compound & case & theory & entropy minus the summed entropies of the isolated reactants, all at 1 bar and 298 K [J/(mol K)] & sum of Hirshfeld atomic charges Σq over the fragment from reactant 1 [e] \\
\hline
reactant complex (RC) of Ir(Me-amd)(CO) + SiH$_2$Cl$_2$ → IrH(Me-amd)(SiHCl$_2$)(CO), a gas-phase oxidative addition & singlet; Me-amd: N,N'-dimethylacetamidinate & ωB97X-D3(BJ) & -182.2 & 0.10 \\